Simulation summary

Crystal  Symmetry  System  Functional  Remark  Result
ordered PbS0.25Se0.5Te0.25  R3m  R3m chemical order, 20% hetero-pairs  HSE  -  calculated electronic band gap 0.88 eV
AlTa2W5  Pm  -  GGA-PBEsol  -  mean atomic volume 16.0 A^3/atom
CsKPdSi2  P-6m2  -  DFT-LDA  -  G_VRH 9.17 GPa; Young's modulus (Voigt–Reuss–Hill average) 24.30 GPa; Voigt-Reuss-Hill Poisson ratio ν_VRH 0.325
GeBiSbTe4  -  nanosheet  HSE  doubtful  CBM depth below vacuum 4.80 eV
BaMnCO3F2  P63/m  AFM, alternating (0001) planes  GGA-PBEsol  -  maximum local spin moment 4.196 μ_B; total energy relative to the ferromagnetically initialized calculation -0.42 meV per Mn atom
Ag2AsOF5  Imm2  -  r²SCAN  -  formation energy from the elements -1.62 eV/atom
CsGeH  P21/m  -  GGA-PBEsol  -  formation energy from the elements -0.20 eV/atom
Ti2NiAl3  R-3m  -  HSE  -  elastic stiffness c33 293.8 GPa; elastic stiffness c44 98.49 GPa; Voigt-Reuss-Hill Poisson ratio ν_VRH 0.203; polycrystalline longitudinal sound velocity 7.880 km/s; S-wave velocity of the polycrystalline material 4.810 km/s; Debye temperature derived from elastic moduli 646.1 K
Ti2BiSb3  Fmm2  -0.5% isotropic strain within the (001) plane  GGA-PBEsol  -  calculated electronic band gap 0.00 eV
Mn3CoIn4  P4/mmm  -  MACE-MPA-0 (machine-learned potential)  -  elastic stiffness c44 55.42 GPa; Voigt-Reuss-Hill Poisson ratio ν_VRH 0.305; polycrystalline longitudinal sound velocity 3.870 km/s; S-wave velocity of the polycrystalline material 2.049 km/s; Debye temperature derived from elastic moduli 264.3 K
Rb3NbSe3Te  Cm  Cm chemical order, 53% hetero-pairs  GGA-PBEsol  -  energy relative to the R3m ordering 0.000 meV/atom
Zn8SeTe7  Pmm2  -  HSE  -  electron effective mass m* 0.13 mₑ
Cu6Ge  R-3m  -  BEEF-vdW  -  mean atomic volume 12.8 A^3/atom
Fe13Ge3  Pm-3m  +1.5% uniaxial strain along [110], other dimensions held  HSE  -  calculated electronic band gap 0.00 eV
ordered CuGa0.5Al0.5O2  P-3m1  +1.6% isotropic strain within the (0001) plane  optB88-vdW  -  electron effective mass m* 0.53 mₑ
GaSCl  Amm2  +1.5% biaxial strain in the (001) plane, other dimensions held  PET-OMAD-S+D3(BJ) (machine-learned potential)  doubtful: it relaxed to a cell whose proportions differ from the given one's by over 8%  E_strain 2.598 meV/atom; average in-plane stress (σ_xx + σ_yy)/2 (tensile > 0) 1.149 GPa